Computed values

HSE06 predicts that an O vacancy (charge +1; the missing O was bonded to 1 In and 2 Ga; nearest metals Ga at 1.7 Å, Ga at 2.2 Å, In at 2.2 Å, In at 3.2 Å and Ga at 3.2 Å) in amorphous InGaO_x (In/Ga = 3/1) (remark: not checked against measurements; a learned potential made the glass) has a ΔE vs. the mean of the q+1 and q−1 charge states (state q never stable if ΔE > 0) of 1.01 eV. HISS predicts that an O vacancy with added 2 F near the interface of Al2O3 on Al0.25Ga0.75N(0001) (0.8 Å into the amorphous Al2O3 from interface 1, the Ga face, (0001), of Al0.25Ga0.75N against Al2O3) (remark: one site in one model; a nearby site is lower; a lower state of another sort isn't counted; a lower structure may be missing; not checked against measurements) has an energy released on binding 2 free F atoms, EF = E_VBM of Al0.25Ga0.75N of 4.70 eV and an energy gained on binding 2 isolated fluorine atoms, Fermi level at mid-gap of Al0.25Ga0.75N of 9.29 eV. PBE0-D3(BJ)/SMD//B3LYP-D4 predicts that the aqueous cleavage of the Ge-N bond of GeF3-NHGe(OH)3 (a cluster model of the oxidised surface of a nitride of Ge) by HF with H3O⁺ (3 further explicit waters, etchant at 1 mol/L, its parts already together, associative path) (remark: this method missed its lab check) has a ΔG(separated reactants → reactant complex) at 25 °C of 26.1 kJ/mol, a relative free energy ΔG of the adduct IM1 at 25 °C (separated reactants taken as zero) of 4.8 kJ/mol, a G_rel of the 2nd TS (3 H transfers, T = 25 °C, zero at isolated reactants) of 11.6 kJ/mol, a G_rel of intermediate 2 (adduct, 25 °C, reference: reactants at infinite separation) of -19.9 kJ/mol, a TS3 free energy relative to infinitely separated reactants (Ge–F bond-forming step with 2 H transfers, T = 25 °C) of -2.6 kJ/mol and a relative free energy ΔG of the adduct INT3 at 25 °C with the separated reactants as reference of -52.3 kJ/mol. r2SCAN+rVV10 gives the etch step (*O)2SiF2 + HCl(g) → (*O)SiClF2 + *OH (HCl breaking the Si-O back bond; once the site has reacted with 1 HF) on α-cristobalite SiO2(101) with 4.9 NH2 per nm² (1.63 nm² cell) (remark: the surface is metastable, as it has a lower form; charges from the smooth valence density) a q_Bader summed over the atoms from the gas (adsorbed product state) of -0.07 e.